DFT results

DFT-PBE gives Hf$_{4}$Al$_{2}$CN [P$\bar{3}$m1] (under biaxial strain of -0.8% in the (0001) plane) a strain perpendicular to the (0001) plane of 0.680 %.
rev-vdW-DF2 gives WTiSe$_{2}$Te$_{2}$ [P$\bar{6}$m2] (under biaxial strain of +0.5% in the (0001) plane) a strain perpendicular to the (0001) plane of -0.383 %.
DFT-PBEsol predicts that TiMoAlC [P$\bar{3}$m1] (under biaxial strain of +2% in the (0001) plane) has a strain perpendicular to the (0001) plane of -1.314 %.
DFT-PBE gives ordered Ga$_{1.5}$Al$_{0.5}$O$_{3}$ [R3] (under biaxial strain of +3% in the (0001) plane) a strain perpendicular to the (0001) plane of -1.844 %.
DFT-PBEsol predicts that BiFeO3 [R3c] (-0.5% biaxial strain in the (0001) plane) (remark: not the ground state) has a strain perpendicular to the (0001) plane of 0.589 %.
DFT-PBE gives CdAl$_{2}$HfO$_{6}$ [P$\bar{3}$m1] (under biaxial strain of +1.5% in the (0001) plane) a strain perpendicular to the (0001) plane of -1.400 %.
DFT-PBEsol predicts that Ag5InAsO6 [P312] (+1% biaxial strain in the (0001) plane) has a strain perpendicular to the (0001) plane of -0.747 %.
DFT-PBEsol predicts that Ga$_{6}$N$_{5}$P [P3m1] (under biaxial strain of +3% in the (0001) plane) has a strain perpendicular to the (0001) plane of -1.437 %.
DFT-PBEsol gives ordered Sn$_{0.2}$Si$_{0.8}$C [P3m1] (under biaxial strain of +1.5% in the (0001) plane) a strain perpendicular to the (0001) plane of -0.383 %.
DFT-PBE gives beta-moly disilicide [P6$_{2}$22] (under biaxial strain of +1% in the (0001) plane) a strain perpendicular to the (0001) plane of -0.584 %.
DFT (LDA) predicts that ordered Ta$_{0.5}$Nb$_{0.5}$C [P$\bar{6}$m2] (under biaxial strain of -0.8% in the (0001) plane) has a strain perpendicular to the (0001) plane of 0.328 %.
PBE+D3(BJ) predicts that ordered In$_{0.25}$Ga$_{0.75}$Te$_{0.25}$Se$_{0.75}$ [P3m1] (under biaxial strain of +2% in the (0001) plane) has a strain perpendicular to the (0001) plane of -1.662 %.
DFT-PBEsol gives HfTi6C2N5 [R3m] (-2.4% biaxial strain in the (0001) plane) a strain perpendicular to the (0001) plane of 1.648 %.
DFT (LDA) gives NiAs-type titanium monosulphide (under biaxial strain of +1.5% in the (0001) plane) a strain perpendicular to the (0001) plane of -1.051 %.
DFT-PBEsol predicts that Nb$_{5}$C$_{2}$N$_{3}$ [R$\bar{3}$m] (under biaxial strain of +2.4% in the (0001) plane) has a strain perpendicular to the (0001) plane of -2.308 %.
PBE+D3(BJ) predicts that Sn$_{3}$S$_{4}$Se$_{2}$ [P3m1] (under biaxial strain of +3.6% in the (0001) plane) has a strain perpendicular to the (0001) plane of -4.076 %.
DFT-PBEsol predicts that ScAlO3 [R3c] (-1.6% biaxial strain in the (0001) plane) has a strain perpendicular to the (0001) plane of 1.302 %.
DFT-PBE predicts that Co$_{3}$Cu$_{2}$ [P3m1] (under biaxial strain of +1% in the (0001) plane) has a strain perpendicular to the (0001) plane of -0.626 %.
DFT-r2SCAN predicts that Hf$_{5}$ZrN$_{6}$ [P$\bar{6}$m2] (under biaxial strain of -3% in the (0001) plane) has a strain perpendicular to the (0001) plane of 1.461 %.
DFT-PBE gives quartz (silicon(IV) oxide) [P3$_{2}$21] (under biaxial strain of -1.5% in the (0001) plane) a strain perpendicular to the (0001) plane of 0.267 %.
DFT-PBE predicts that Al$_{2}$NP [R3m] (under biaxial strain of -0.75% in the (0001) plane) has a strain perpendicular to the (0001) plane of 0.345 %.
DFT-PBEsol gives Ni$_{3}$Fe [R$\bar{3}$m] (under biaxial strain of -1.5% in the (0001) plane) a strain perpendicular to the (0001) plane of 0.792 %.
DFT-PBE gives Mn$_{3}$SnN [R$\bar{3}$m] (under biaxial strain of +0.8% in the (0001) plane) a strain perpendicular to the (0001) plane of -0.408 %.
DFT-r2SCAN gives AlBP$_{2}$ [P3m1] (under biaxial strain of -1% in the (0001) plane) a strain perpendicular to the (0001) plane of 0.294 %.